Calculated properties

| compound | space group | system | method | V/N [A^3/atom] |
|---|---|---|---|---|
| ZrTiSi4 | Amm2, no. 38 | - | PET-MAD-S 1.6 (machine-learned potential) | 15.4 |
| PbSiC2 | P3m1, no. 156 | - | PET-OMat-S (machine-learned potential) | 14.4 |
| MnFePtNi | Pmmm | -3% uniaxial strain along [100] | PET-OMat-S (machine-learned potential) | 12.9 |
| Ti4CN | I-4m2, no. 119 | uniaxial [100] strain of -1% | GFN1-xTB (tight binding) | 12.5 |